Calculated properties

[RPBE ΔSCF on r2SCAN+rVV10 geometries] bare TiN(100) surface, F atom (in F5W; bonded to W) of the adsorbed product of the step WF6 → WF5* + F*, θ = 0.86 nm⁻² (remark: not checked against measurements; the program warned about the relaxation's electronic state; the product may have lower forms): core-level F 1s binding-energy shift (relative to F bonded to W in gaseous WF6, after adding the adsorbate-free surface's work function) = -6.35 eV
[HSE06 ΔSCF on r2SCAN+rVV10 geometries] bare (111) slab of bixbyite-phase Y2O3, F atom (in F5Mo; bonded to Mo, and to Y of the surface) of reacted MoF6 (split into F5Mo (on O and Y) and F (on Y)), θ = 0.52 nm⁻² (remark: not checked against measurements; other products may be lower; less sure, as electrons probably drifted into a level that the hole pulls down): core-level F 1s binding-energy shift (relative to F bonded to Mo in gaseous MoF6) = -2.76 eV
[PBEsol ΔSCF on r2SCAN+rVV10 geometries] bare NiAl(110), F atom (bonded to 2 Al of the surface) of reacted ClF3 (split into Cl (on Al and Ni) and 3 × F (on Al)), coverage 1.08 per nm² (remark: not checked against measurements; other products may be lower): core-level F 1s binding-energy shift (relative to F bonded to Cl in gaseous ClF3, a mean over 3 such atoms, after adding the adsorbate-free surface's work function) = -3.02 eV
[PBEsol ΔSCF on r2SCAN+rVV10 geometries] hydroxylated m-HfO2(001) slab with 7.6 bridge-bonded OH per nm² of surface, F atom (bonded to N; one of 3 alike) of intact adsorbed NF3, θ = 0.95 nm⁻² (remark: not checked against measurements; at best metastable, as a reacted form is lower; less sure, as electrons probably drifted into a level that the hole pulls down): core-level F 1s binding-energy shift (relative to F bonded to N in gaseous NF3) = -1.26 eV
[PBEsol ΔSCF on r2SCAN+rVV10 geometries] bare AlN(10-10), F atom (bonded to C; one of 2 alike) of intact adsorbed CF2, coverage 1.08 per nm² (remark: not checked against measurements; at best metastable, as a reacted form is lower): core-level F 1s binding-energy shift (relative to F bonded to C in gaseous CF2) = -4.76 eV
[r2SCAN ΔSCF on r2SCAN+rVV10 geometries] pristine Al(111), F atom (bonded to 2 Al of the surface) of reacted NF3 (split into N (on Al) and 3 × F (on Al)), θ = 0.91 nm⁻² (remark: not checked against measurements; other products may be lower): core-level F 1s binding-energy shift (relative to F bonded to N in gaseous NF3, after adding the adsorbate-free surface's work function) = -4.70 eV, initial-state part of the F 1s shift (relative to F bonded to N in gaseous NF3, after adding the adsorbate-free surface's work function) = -1.83 eV, final-state (screening) part of the F 1s shift (relative to F bonded to N in gaseous NF3, after adding the adsorbate-free surface's work function) = -2.87 eV
[r2SCAN ΔSCF on r2SCAN+rVV10 geometries] bare In0.5Ga0.5As(110), F atom (bonded to Ga and In of the surface) of reacted ClF3 (split into Cl (on As and In), F (on Ga), F (on In) and F (on Ga and In)), coverage 0.69 per nm² (remark: not checked against measurements; the alloy is an ordered stand-in; other products may be lower): core-level F 1s binding-energy shift (relative to F bonded to Cl in gaseous ClF3, a mean over 3 such atoms) = -4.18 eV, initial-state part of the F 1s shift (relative to F bonded to Cl in gaseous ClF3, a mean over 3 such atoms) = -1.96 eV, final-state (screening) part of the F 1s shift (relative to F bonded to Cl in gaseous ClF3, a mean over 3 such atoms) = -2.22 eV
[r2SCAN ΔSCF on r2SCAN+rVV10 geometries] amorphous SiO2 slab with 2.1 –OSiMe3/nm² and 2.1 OH/nm² on its surface, F atom (bonded to Hf; one of 4 alike) of intact adsorbed HfF4, θ = 0.69 nm⁻² (remark: not checked against measurements; one small patch, and a learned potential made the glass; the surface is metastable, as it has a lower form): core-level F 1s binding-energy shift (relative to F bonded to Hf in gaseous HfF4) = -3.01 eV, initial-state part of the F 1s shift (relative to F bonded to Hf in gaseous HfF4) = -1.87 eV, final-state (screening) part of the F 1s shift (relative to F bonded to Hf in gaseous HfF4) = -1.14 eV
[r2SCAN ΔSCF on r2SCAN+rVV10 geometries] bare β-Si3N4(0001), F atom (bonded to Si of the surface; F-surface Si 1.61 Å) of reacted CF4 (split into CF2 (on N) and 2 × F (on Si)), coverage 0.67 per nm² (remark: not checked against measurements; the surface is metastable, as it has a lower form; other products may be lower): core-level F 1s binding-energy shift (relative to F bonded to C in gaseous CF4) = -3.76 eV, initial-state part of the F 1s shift (relative to F bonded to C in gaseous CF4) = -1.44 eV, final-state (screening) part of the F 1s shift (relative to F bonded to C in gaseous CF4) = -2.32 eV
[PBEsol ΔSCF on r2SCAN+rVV10 geometries] pristine Pd(111), F atom (bonded to 3 Pd of the surface; one of 2 alike) of reacted ClF3 (split into Cl (on Pd) and 3 × F (on Pd)), θ = 0.95 nm⁻² (remark: not checked against measurements; other products may be lower): core-level F 1s binding-energy shift (relative to F bonded to Cl in gaseous ClF3, a mean over 3 such atoms, after adding the adsorbate-free surface's work function) = -5.73 eV
[r2SCAN ΔSCF] 4H-carborundum in P6_3mc, Be–F complex (Be(Si)–F(C)), 4H polytype, charge +1, on the C site with 4 Si at 1.89 Å and the Si site with 4 C at 1.89 to 1.90 Å, atom: F with 2 Si at 1.91 to 1.92 Å, part of the defect (remark: such values missed their lab check, which had only other elements): core-level F 1s binding-energy shift (relative to F on C's site at charge +1) = 0.27 eV, initial-state part of the F 1s shift (relative to F on C's site at charge +1) = 0.51 eV, final-state (screening) part of the F 1s shift (relative to F on C's site at charge +1) = -0.24 eV
[PBEsol ΔSCF on r2SCAN+rVV10 geometries] bare W(110), F atom (bonded to B, and to W of the surface; one of 3 alike) of intact adsorbed BF3, coverage 0.88 per nm² (remark: not checked against measurements): core-level F 1s binding-energy shift (relative to F bonded to B in gaseous BF3, after adding the adsorbate-free surface's work function) = -3.74 eV
[HSE06 ΔSCF on r2SCAN+rVV10 geometries] Si0.5Ge0.5(100) surface with OH bound to the Si atom and H to the Ge atom of each dimer, on alternating sides of the row, F atom (in F5W; bonded to W; accepting an H bond from O; one of 5 alike) of the adsorbed product of the step O-H* + WF6 → O-WF5* + HF, θ = 0.82 nm⁻² (remark: not checked against measurements; one random arrangement of the alloy; the product may have lower forms; less sure, as electrons probably drifted into a level that the hole pulls down): core-level F 1s binding-energy shift (relative to F bonded to W in gaseous WF6) = -3.48 eV
[PBEsol ΔSCF on r2SCAN+rVV10 geometries] hydroxylated (0001) surface of hexagonal La2O3 with 10.0 OH groups per nm², F atom (in F5W; bonded to W, and to La of the surface) of the adsorbed product of the step O-H* + WF6 → O-WF5* + HF, θ = 0.83 nm⁻² (remark: not checked against measurements; one of several forms of this termination; the surface is metastable, as it has a lower form; the product may have lower forms; a little less sure, as it converged slowly): core-level F 1s binding-energy shift (relative to F bonded to W in gaseous WF6) = -5.68 eV
[HSE06 ΔSCF on r2SCAN geometries] tetragonal strontium titanium trioxide in I4/mcm, Al–F complex (Al(Ti)–F(O)), charge 0, on the O site with 2 Ti at 1.96 Å and 4 Sr at 2.76 Å, atom: F with 1 Al at 1.95 Å, 1 Ti at 2.21 Å and 4 Sr at 2.71 to 2.84 Å, part of the defect (remark: such values missed their lab check, which had only other elements): core-level F 1s binding-energy shift (relative to F on O's site at charge +1) = 0.06 eV
[r2SCAN ΔSCF] CaF2 in Fm-3m, La on Ca's site next to interstitial H, charge 0, atom: F with 3 Ca at 2.26 to 2.39 Å and 1 La at 2.40 Å, 2.4 Å from the defect (remark: such values missed their lab check, which had only other elements): core-level F 1s binding-energy shift (relative to the perfect crystal) = 0.23 eV, initial-state part of the F 1s shift (relative to the perfect crystal) = 0.45 eV, final-state (screening) part of the F 1s shift (relative to the perfect crystal) = -0.22 eV
[PBEsol ΔSCF on r2SCAN+rVV10 geometries] hydroxyl-covered anatase TiO2(001) with a terminal OH density of 4.7 × 10¹⁴ cm⁻², F atom (bonded to 2 Ti of the surface) of reacted HF (split into F (on Ti) and H (on O)), θ = 0.78 nm⁻² (remark: not checked against measurements; the real surface's full reconstruction is left out; other products may be lower): core-level F 1s binding-energy shift (relative to F bonded to H in gaseous HF) = -5.19 eV
[HSE06 ΔSCF on r2SCAN+rVV10 geometries] pristine (0001) facet of α-phase Al2O3, F atom (bonded to Ta, and to Al of the surface; one of 3 alike) of intact adsorbed TaF5, θ = 0.73 nm⁻² (remark: not checked against measurements): core-level F 1s binding-energy shift (relative to F bonded to Ta in gaseous TaF5, a mean over 5 such atoms) = -1.80 eV
[HSE06 ΔSCF on r2SCAN+rVV10 geometries] bare (100)-oriented germanium surface with asymmetric dimers in a primitive (2×2) pattern, F atom (bonded to W, and to Ge of the surface) of intact adsorbed WF6, θ = 0.78 nm⁻² (remark: not checked against measurements; partly dissociated, with a bond stretched by over 18%): core-level F 1s binding-energy shift (relative to F bonded to W in gaseous WF6) = -4.13 eV
[r2SCAN ΔSCF] zircon (ZrSiO4), Al–F complex (Al(Si)–F(O)), charge 0, atom: F with 1 Al at 1.76 Å and 2 Zr at 2.21 to 2.44 Å, part of the defect (remark: such values missed their lab check, which had only other elements): core-level F 1s binding-energy shift (relative to F on O's site at charge +1) = -1.13 eV, initial-state part of the F 1s shift (relative to F on O's site at charge +1) = -1.12 eV, final-state (screening) part of the F 1s shift (relative to F on O's site at charge +1) = -0.01 eV
[PBEsol ΔSCF on r2SCAN geometries] monoclinic ZrO2 in P21/c, Y on Zr's site next to interstitial F, charge -2, atom: F with 2 Zr at 2.22 to 2.28 Å, 7 O at 2.35 to 2.78 Å and 1 Y at 2.43 Å, part of the defect (remark: such values missed their lab check, which had only other elements): core-level F 1s binding-energy shift (relative to F on O's site at charge +1) = -1.92 eV
[PBEsol ΔSCF on r2SCAN geometries] alpha-tin(II) oxide, F–H complex (F(O)–H(i)), charge +2, atom: F with 4 Sn at 2.26 to 2.48 Å and 4 O at 2.51 to 2.72 Å, part of the defect (remark: such values missed their lab check, which had only other elements): core-level F 1s binding-energy shift (relative to F on O's site at charge +1) = -0.09 eV
[r2SCAN ΔSCF on r2SCAN+rVV10 geometries] bare (111) slab of bixbyite-phase In2O3, F atom (in F5W; bonded to W; F-W 1.83 Å; one of 2 alike) of reacted WF6 (split into F5W (on In and O) and F (on In)), θ = 0.56 nm⁻² (remark: not checked against measurements; other products may be lower; less sure, as electrons probably drifted into a level that the hole pulls down): core-level F 1s binding-energy shift (relative to F bonded to W in gaseous WF6) = -1.82 eV, final-state (screening) part of the F 1s shift (relative to F bonded to W in gaseous WF6) = -1.22 eV
[r2SCAN ΔSCF on r2SCAN+rVV10 geometries] bare GaAs(110) surface, F atom (bonded to Ga of the surface) of the adsorbed product of the step WF6 → WF5* + F*, θ = 0.74 nm⁻² (remark: not checked against measurements; the product may have lower forms; less sure, as electrons probably drifted into a level that the hole pulls down): core-level F 1s binding-energy shift (relative to F bonded to W in gaseous WF6) = -5.26 eV, final-state (screening) part of the F 1s shift (relative to F bonded to W in gaseous WF6) = -1.87 eV